DFT results

Task: estimate the r2SCAN result for Mg₃Zr₅Cu₂Cd₂ [F4̄3m] (no spin).
Answer: theoretical energy band gap 0.00 eV

Q: What does DD-r2SCANH with spin-orbit coupling give for Ba₂Bi₂O₇ [Imma]?
A: The lowest direct band-to-band transition energy minus band gap in DD-r2SCANH is 0.26 eV.

Q: What does r2SCAN give for LaCo₂Zn₂ [I4/mmm]?
A: The atomic volume is 17.2 Å3/atom.

Q: What does r2SCAN+rVV10 give for needle-like strontium hafnium selenide [Pnma]?
A: The D_calc is 6.56 g/cm³, the decomposition energy (negative if stable) is 2 meV atom⁻¹ and the cohesive energy of the solid is 5.23 eV atom⁻¹.

Q: What does r2SCAN give for Li2Gd2InSn [P-4m2]?
A: The bulk modulus is 47 GPa.

Q: What does HSE06 give for TlBi₂CuTe₄ [Cmc2₁]?
A: The theoretical energy band gap is 0.77 eV.

Q: What does r2SCANh give for SrMg₂N₂ [P3̄m1]?
A: The theoretical minimum direct band gap is 3.06 eV and the D_calc is 3.83 g/cm³.

Task: estimate the r2SCAN+rVV10, harmonic result for Sr₃CaO₄ [Pm3̄m].
Answer: lowest zone-centre optical mode frequency calculated with r2SCAN (negative if imaginary) 105 cm-1, highest optical phonon frequency at the Gamma point calculated with r2SCAN without LO/TO splitting 351 cm-1, minimum r2SCAN phonon frequency at cell-doubling zone-boundary points (negative if imaginary) 93 cm-1, wavenumber of the largest imaginary mode at the r²SCAN level (written as negative, 0 if absent) 0 cm-1, maximum phonon energy ħω_max (r²SCAN) 501 cm-1 and phonon DOS centroid (r2SCAN) 236 cm-1